Computed values

Task: estimate the DD-PBE0 on HSE06 geometries result for a substitutional S impurity in diamond cubic silicon (charge +1, spin 1/2, about C3v symmetry, nucleus: S with 4 Si at 2.42 to 2.46 Å, part of the defect, 2.45 Å from the atom with the most spin).
Answer: CQ(³³S) -0.44 MHz and N↑ − N↓ in the atom's Voronoi cell 0.046 electrons

Task: estimate the r²SCAN result for an O atom (bonded to 1 In and 2 Ga; 2.81 Å from the defect) at an O vacancy holding one H (charge -1; as H on metal; the missing O was bonded to 2 Ga and 1 Zn; nearest metals Ga at 1.8 Å, Ga at 1.9 Å, Zn at 2.4 Å, Zn at 3.1 Å and Zn at 3.3 Å) in InGaZnO4 in a low-density amorphous state at 5.24 g/cm³ (remark: not checked against measurements; a learned potential made the glass; metals trap two of the electrons, and in HSE06 such forms are almost never as stable as charge +1; without the cell's charged background, about 0.2 eV higher per unit of positive charge; with the core hole its sign may differ).
Answer: initial-state ΔBE(O 1s) vs. the O mean in the defect-free film 0.52 eV and initial-state chemical shift of the O 1s XPS binding energy from the same atom's defect-free value 0.20 eV

Q: What does LC-ωPBE-D3(BJ)/SMD//B3LYP-D4 give for neutral aqueous hydrolysis of Sn(OH)3–OSn(OH)3 (a cluster mimicking SnO2) at the Sn–O bond (1 further explicit water, in pure water, hydrolysis) (remark: this method missed its lab check; includes the metal's uptake of water; the metal may hold too few waters; forms with a further bridge, which can be much lower, were left out)?
A: The G_rel of the reactant complex (RC) at 25 °C, with the infinitely separated reactants set to zero is -30.6 kJ mol⁻¹, the free energy change from the separate reactants to the Sn-O bond-breaking transition state at 25 °C is 1.5 kJ mol⁻¹ and the relative Gibbs energy of the post-reaction complex (25 °C, separated reactants as zero) is -1.1 kJ mol⁻¹.

Task: estimate the RPBE//rev-vdW-DF2 result for the surface reaction HCHO_ads → CH2_ads + O_ads on single-crystal Mo(110).
Answer: activation barrier relative to the adsorbed reactant 0.42 eV and energy of the activated complex relative to the reactant in the gas phase -1.14 eV

Task: estimate the r²SCAN-D4//ωB97X-D3(BJ) result for the gas-phase ion-pair formation e⁻ + AlMe(OEt) → AlMe⁺ + OEt⁻ + e⁻ (remark: not checked against measurements).
Answer: thermodynamic energy threshold E_thr at 0 K 9.51 eV

Q: What does LDA on r²SCAN geometries give for glide on (111) with slip vector 1/6[-1-12] in titanium monocarbide (Fm-3m) (remark: not checked against measurements; the energy rises all the way to the end)?
A: The unstable stacking energy, atoms relaxed only perpendicular to the fault plane is 3051 mJ/m².

Task: estimate the GGA-PBEsol result for tungsten (Im-3m) (constant hydrostatic P = 8 GPa, tension ∥ [111], other σij relaxed, σ and ε referenced to the state under P alone).
Answer: true stress in tension at 1% strain 4.01 GPa, true stress in tension at 2.5% strain 9.35 GPa, true stress in tension at 5% strain 17.2 GPa, true stress in tension at 7.5% strain 23.6 GPa, true stress in tension at 10% strain 28.3 GPa and true stress in tension at 12.5% strain 32.5 GPa

Task: estimate the transition-state theory on r²SCAN+rVV10 result for isopropoxodimethylaluminium adsorbed on a full inhibitor layer of acetylacetone (enol) (bound by Hacac + OH* → C5H7O2* + H2O; 3.6 per nm²) on amorphous Al2O3 with 7.2 OH per nm² (1.11 nm² cell) (remark: not checked against measurements; one patch of a glass that a learned potential made; the slab has a lower form; with estimated vibrations).
Answer: Arrhenius E_des for intact molecular desorption at 250 °C 1.58 eV, log10 of the prefactor of molecular desorption in s⁻¹ at 250 °C 21.5, log10 of the rate constant for non-dissociative desorption in s⁻¹ at 150 °C 2.6, log10 of the rate constant for non-dissociative desorption in s⁻¹ at 250 °C 6.2 and log10 of the rate constant for non-dissociative desorption in s⁻¹ at 350 °C 8.7

Q: What does ωB97M-V/SMD//B3LYP-D4 give for the reaction of F⁻ with the Si(SiH3)3–Cl cluster model of halogen-etched Si that breaks the Si–Cl bond in water (no further explicit waters, etchant at 1 mol/L, direct path with no adduct) (remark: this method missed its lab check; rough, as its top isn't a saddle; with so few waters the separated reactants lie too high, so the etchant seems too reactive)?
A: The gas-phase electronic energy term in the Gibbs free energy barrier ΔG‡ at 25 °C is -107.3 kJ mol⁻¹, the continuum solvation contribution to the Gibbs energy of activation at 25 °C is 98.7 kJ mol⁻¹, the zero-point vibrational energy (ZPVE) contribution to the Gibbs energy of activation at 25 °C is 2.4 kJ mol⁻¹, the thermal enthalpy correction to ΔG‡ (excluding ZPE) at 25 °C is -0.8 kJ mol⁻¹ and the −TΔS‡ at 25 °C is 26.1 kJ mol⁻¹.

Q: What does r²SCAN on r²SCAN+rVV10 geometries give for the reaction P-O + H2O → P-OH + H-O of one molecule with one P-O bond in Si28B6P4O75 glass (a borophosphosilicate with Si, B and P in the atomic proportions 14:3:2) (at a single typical bond 1.56 Å long, where the attacked phosphorus has 4 P–O bonds and the leaving oxygen has 1 O–P and 1 O–Si bonds 147° apart) (remark: the same calculation in r2SCAN+rVV10 missed its lab check on reaction energies; the glass is a bond-switching model)?
A: The E(product) − E(empty glass) − E(free molecule) is -0.35 eV.

Task: estimate the GGA-PBEsol result for rutile TiO2 with 2 Al for Ti and 1 O vacancy in 8 formula units (lowest arrangement found, (001) film at -1% biaxial strain, space group Cm, the ideal rutile cell's axes a ≤ b) (remark: the same calculation in r2SCAN+rVV10 missed its lab check; r2SCAN+rVV10 missed a lab check of how strain shifts anatase's soft mode; undoped rutile TiO2 comes out much too soft).
Answer: wavenumber of the soft transverse optical phonon polarised along a 266 cm-1, soft-mode frequency along the b axis 266 cm-1, frequency of the soft mode polarized along c 126 cm-1, fractional soft-mode contribution to ε_ion along a 0.14, soft-mode fraction of the ionic dielectric tensor component ε_ion,bb 0.14 and soft-mode fraction of the ionic dielectric tensor component ε_ion,cc 0.28

Task: estimate the r²SCAN-D4//ωB97X-D3(BJ) result for the gas-phase ion-pair formation e⁻ + PtBr2(CO)2 → PtBr2(CO)⁻ + CO⁺ + e⁻ (remark: not checked against measurements).
Answer: thermodynamic energy threshold E_thr at 0 K 12.54 eV

Task: estimate the r²SCAN-D4//ωB97X-D3(BJ) result for the gas-phase silylation Ru(CH3)Cp(CO)2 + SiH4 → Ru(SiH3)(CH3)(CO)2 + CpH (remark: not checked against measurements; the saddle lies below the separated products; part of the path wasn't followed, so the barrier may be higher).
Answer: enthalpy of activation at 298 K (singlet pathway, from separated reactants) 143.1 kJ mol⁻¹

Task: estimate the HSE06 (relaxed in HSE06) result for interstitial H in amorphous In-Zn-O with an In/Zn atomic ratio of 1/2 (156-atom cell, configuration 1, Fermi energy at the conduction band edge, ½H2 reference) (remark: a learned potential made the glass; not checked against measurements).
Answer: formation energy of the most favorable site in the +1 charge state -1.10 eV and formation energy E_f at the most favorable site for charge -1, with the -1 state restricted to the hydride 0.93 eV

Q: What does rev-vdW-DF2//r²SCAN+rVV10 give for MoO2Cl2 adsorbed on a full inhibitor layer of trimethoxy(propyl)silane (bound by Si(nPr)(OMe)3 + H* → SiC5H13O2* + CH4O; 0.7 per nm²) on methylated a-SiO2 (SiOCH model) with 2.8 Si-CH3 and 1.4 OH per nm² (1.45 nm² supercell) (remark: not checked against measurements; one patch of a glass that a learned potential made; the slab may have a lower form)?
A: The ΔE_ads for the molecularly adsorbed state (negative = stable) is -0.43 eV.

Q: What does HISS give for W incorporated on the Hf sublattice in ordered Hf0.5Zr0.5O2 (Pc) (spin magnetic moments of 1 and 2 μB in charge states +1 and 0, respectively) (remark: the host also self-traps holes; from an extrapolated curve; such barriers missed their lab check, and real ones can be far lower)?
A: The hole capture barrier Eb (classical, CCD, initial charge state q = 0) is 2.13 eV.